Simulation summary

Within r2SCAN, a Lu dopant on a Hf site (Lu_Hf) in baddeleyite-type HfO2 (defect charge of -1) is found to have a Bader charge of O (mean over 2 atoms 2.1 Å from the defect's centre) of -1.31 e, a Bader charge of O (one atom 2.2 Å from the defect's centre, the lower in value of 2 sorts there) of -1.37 e, a Bader charge of O (one atom 2.2 Å from the defect's centre, the higher in value of 2 sorts there) of -1.31 e, a Bader charge of O (mean over 3 atoms 2.3 Å from the defect's centre) of -1.37 e, a Bader charge of Hf (one atom 3.3 Å from the defect's centre) of 2.65 e and a Bader charge of Hf (mean over 5 atoms 3.4 Å from the defect's centre) of 2.65 e.